Calculated properties

[transition-state theory on optB88-vdW//r2SCAN+rVV10] bare (110) face of molybdenum, MoO2Br2 adsorbed on a full inhibitor layer of (dimethylamino)trimethylsilane (bound by SiMe3(NMe2) → SiC5H14N* + ½ H2; 2.0 per nm²), less one molecule per cell,, 1.54 nm² cell (remark: not checked against measurements; with estimated vibrations): Arrhenius activation energy of molecular desorption at 400 °C = 5.23 eV, common logarithm of k_des in s⁻¹ for the molecularly adsorbed species leaving intact at 250 °C = -32.3, common logarithm of k_des in s⁻¹ for the molecularly adsorbed species leaving intact at 400 °C = -21.0, common logarithm of k_des in s⁻¹ for the molecularly adsorbed species leaving intact at 550 °C = -13.9
[transition-state theory on rev-vdW-DF2//r2SCAN+rVV10] bare (0001) face of ruthenium, MoO2Cl2 adsorbed on a full inhibitor layer of acetylacetone (enol) (bound by Hacac → C5H7O2* + ½ H2; 2.5 per nm²), 1.57 nm² cell (remark: not checked against measurements; with estimated vibrations): Arrhenius activation energy of molecular desorption at 400 °C = 0.64 eV, common logarithm of k_des in s⁻¹ for the molecularly adsorbed species leaving intact at 250 °C = 11.2, common logarithm of k_des in s⁻¹ for the molecularly adsorbed species leaving intact at 400 °C = 12.6
[transition-state theory on optB88-vdW//r2SCAN+rVV10] clean TiN (100) facet, MoF6 adsorbed on a full inhibitor layer of acetic acid (bound by AcOH → C2H3O2* + ½ H2; 5.6 per nm²), 1.78 nm² cell (remark: not checked against measurements; each molecule is taken to wait as the bound ion; its electronic state is in doubt; the adsorbed precursor is ionized, so this holds only at about one per cell; with estimated vibrations): Arrhenius activation energy of molecular desorption at 400 °C = 1.50 eV, common logarithm of k_des in s⁻¹ for the molecularly adsorbed species leaving intact at 250 °C = 0.9, common logarithm of k_des in s⁻¹ for the molecularly adsorbed species leaving intact at 400 °C = 4.1, common logarithm of k_des in s⁻¹ for the molecularly adsorbed species leaving intact at 550 °C = 6.1
[transition-state theory on ωB97M-V//r2SCAN+rVV10] amorphous Al₂O₃ surface with an OH density of 7.2 nm⁻², BCl3 adsorbed, 1.11 nm² cell (remark: not checked against measurements; includes a surface proton's move; one patch of a glass that a learned potential made; the slab has a lower form): Arrhenius activation energy of molecular desorption at 250 °C = 1.83 eV, common logarithm of k_des in s⁻¹ for the molecularly adsorbed species leaving intact at 150 °C = -4.6, common logarithm of k_des in s⁻¹ for the molecularly adsorbed species leaving intact at 250 °C = -0.4, common logarithm of k_des in s⁻¹ for the molecularly adsorbed species leaving intact at 350 °C = 2.4, common logarithm of k_des in s⁻¹ for the molecularly adsorbed species leaving intact at 450 °C = 4.4
[transition-state theory on rev-vdW-DF2//r2SCAN+rVV10] amorphous SiO₂ surface with an OH density of 4.1 nm⁻², HfCl4 adsorbed on a full inhibitor layer of butyltrihydroxysilane (bound by Si(nBu)(OH)3 + H* → SiC4H11O2* + H2O; 2.8 per nm²), 1.45 nm² cell (remark: not checked against measurements; one patch of a glass that a learned potential made; the slab has a lower form; with estimated vibrations): Arrhenius activation energy of molecular desorption at 250 °C = 1.35 eV, common logarithm of k_des in s⁻¹ for the molecularly adsorbed species leaving intact at 150 °C = 1.3, common logarithm of k_des in s⁻¹ for the molecularly adsorbed species leaving intact at 250 °C = 4.4, common logarithm of k_des in s⁻¹ for the molecularly adsorbed species leaving intact at 350 °C = 6.5
[transition-state theory on ωB97M-V//r2SCAN+rVV10] amorphous Si₃N₄ with surface densities of 4.3 NH₂ and 4.3 NH per nm², bis(tert-butylimido)bis(dimethylamido)molybdenum adsorbed on a full inhibitor layer of butanal (bound by butanal → C4H8O*; 0.9 per nm²), 1.16 nm² cell (remark: not checked against measurements; crowded by its periodic images; one patch of a glass that a learned potential made; the slab has a lower form; with estimated vibrations): Arrhenius activation energy of molecular desorption at 250 °C = 1.29 eV, common logarithm of k_des in s⁻¹ for the molecularly adsorbed species leaving intact at 150 °C = 4.4, common logarithm of k_des in s⁻¹ for the molecularly adsorbed species leaving intact at 250 °C = 7.3, common logarithm of k_des in s⁻¹ for the molecularly adsorbed species leaving intact at 350 °C = 9.3
[transition-state theory on r2SCAN+rVV10] bare (110) face of tungsten, dichlorobis(cyclopentadienyl)hafnium adsorbed on a full inhibitor layer of aniline (bound by aniline → C6H6N* + ½ H2; 2.0 per nm²), 1.48 nm² cell (remark: not checked against measurements; with estimated vibrations): Arrhenius activation energy of molecular desorption at 250 °C = 1.08 eV, log10 of the pre-exponential for desorption of the adsorbed molecule without reaction, in s⁻¹, at 250 °C = 18.8, common logarithm of k_des in s⁻¹ for the molecularly adsorbed species leaving intact at 150 °C = 5.9, common logarithm of k_des in s⁻¹ for the molecularly adsorbed species leaving intact at 250 °C = 8.4, common logarithm of k_des in s⁻¹ for the molecularly adsorbed species leaving intact at 350 °C = 10.0
[transition-state theory on optB88-vdW//r2SCAN+rVV10] amorphous HfO₂ surface with an OH density of 6.7 nm⁻², trimethylgallium adsorbed, 1.19 nm² cell (remark: not checked against measurements; one patch of a glass that a learned potential made): Arrhenius activation energy of molecular desorption at 250 °C = 0.94 eV, common logarithm of k_des in s⁻¹ for the molecularly adsorbed species leaving intact at 150 °C = 6.8, common logarithm of k_des in s⁻¹ for the molecularly adsorbed species leaving intact at 250 °C = 9.0, common logarithm of k_des in s⁻¹ for the molecularly adsorbed species leaving intact at 350 °C = 10.4, common logarithm of k_des in s⁻¹ for the molecularly adsorbed species leaving intact at 450 °C = 11.4
[transition-state theory on rev-vdW-DF2//r2SCAN+rVV10] bare (111) face of copper, bis(hexafluoroacetylacetonato)copper adsorbed, 1.48 nm² cell (remark: this method missed its lab check on desorption; a lower, reacted state exists; the adsorbed molecule has a nearly broken bond): Arrhenius activation energy of molecular desorption at 250 °C = 1.31 eV, common logarithm of k_des in s⁻¹ for the molecularly adsorbed species leaving intact at 150 °C = 0.9, common logarithm of k_des in s⁻¹ for the molecularly adsorbed species leaving intact at 250 °C = 3.9, common logarithm of k_des in s⁻¹ for the molecularly adsorbed species leaving intact at 350 °C = 5.9, common logarithm of k_des in s⁻¹ for the molecularly adsorbed species leaving intact at 450 °C = 7.4
[transition-state theory on r2SCAN+rVV10] (0001) surface of wurtzite CoO bearing 5.7 bridging OH groups per square nanometre, representing cobalt native oxide, HfCl4 adsorbed on a full inhibitor layer of acetylacetone (enol) (bound by Hacac + OH* → C5H7O2* + H2O; 2.8 per nm²), 1.40 nm² cell (remark: not checked against measurements; with estimated vibrations): Arrhenius activation energy of molecular desorption at 250 °C = 2.19 eV, log10 of the pre-exponential for desorption of the adsorbed molecule without reaction, in s⁻¹, at 250 °C = 17.9, common logarithm of k_des in s⁻¹ for the molecularly adsorbed species leaving intact at 150 °C = -8.1, common logarithm of k_des in s⁻¹ for the molecularly adsorbed species leaving intact at 250 °C = -3.2, common logarithm of k_des in s⁻¹ for the molecularly adsorbed species leaving intact at 350 °C = 0.2